Computed values

According to MEAM (force field), the (001) surface of rock-salt titanium carbide in Fm-3m (17.2 Å film) has a surface energy of 2.97 J/m2. As measured, TiC (Fm-3m) has a mean surface energy of 1.19 J/m² (face).

At the GGA-PBEsol level, the (001) surface of rutile vanadium dioxide (5.4 Å film) shows a density of states within about 0.2 eV of the Fermi level of 0.661 states/eV per atom.

According to GGA-PBE, the (001) surface of orthorhombic BaSi (barium monosilicide) in Cmcm (22.5 Å film) has a work function of 2.42 eV.

According to GGA-PBEsol, a tin dopant on an aluminum site in orthorhombic Al2ScLaO6 in Imm2 (1 in 8) (remark: doubtful: the cell isn't fully relaxed) has a net spin moment of the cell of 0.293 μB and a largest spin moment on one atom of 0.131 μB.

At the SevenNet-0 (machine-learned potential) level, hexagonal Pt3NiFeY in P-6m2 shows a shear modulus (Hill average) of 46.09 GPa, a Young's modulus (Hill average) of 125.3 GPa, an elastic constant C11 of 210.0 GPa, an elastic constant C12 of 110.6 GPa, an elastic constant C13 of 104.4 GPa and an elastic constant C33 of 289.8 GPa.

According to GGA-PBEsol, trigonal Al2GaScN4 in P3m1 has a lattice constant a of 3.219 Å and a lattice constant c of 10.34 Å.

At the HSE06@PBE level, the (0001) surface of β-Sn3N4 in P63/m (3.4 Å film) shows a calculated smallest direct gap of 2.420 eV. When bulk Sn3N4 (γ, spinel, Fd-3m) is measured, the band gap is 1.6 eV (direct, approximate).

According to GGA-PBEsol, a niobium dopant on a vanadium site in a sheet of VSe2 (vanadium diselenide) (under +1.5% of biaxial strain in its plane, 14.3% Nb) (remark: not the ground state) has a height between the outermost atoms of 3.212 Å, a mean distance from the doped site to its 6 nearest neighbours of 2.560 Å and a change in area per atom of 0.000 %.